DFT results

InAs(110) covered by GaSb(110), fit 2 | r²SCAN+rVV10 with dielectric-dependent hybrid r²SCAN band edges (remark: this method missed its lab check) | hole barrier from GaSb into InAs: 0.60 eV | electron barrier from InAs into GaSb: 0.89 eV; vs observed: the interface of GaSb with InAs: valence band offset = 0.51 eV (in size), conduction band offset = 0.88 eV (in size)
HgCdTe₂(112) [zincblende (110)]/AgAlSe₂(101) | r²SCAN+rVV10 | W_sep: 0.48 J m⁻² | minimum interfacial distance: 2.78 Å | interfacial dipole energy: -0.25 eV